compound & space group & system & method & remark & result \\
\hline
ZnSnO3 & R32 & neutral O vacancy (site 2 of 2), 40-atom cell, from the pure elements & SevenNet-0 (machine-learned potential) & - & energy of formation 3.60 eV \\
HfSiC$_2$ & R3m & niobium-for-hafnium substitution, ε$_{biaxial}$ = +2.25%, strain plane (0001) in the ordered-cell basis, doping level 1/7 & DFT (PBE) & doubtful & total magnetization of the cell 0.941 μB \\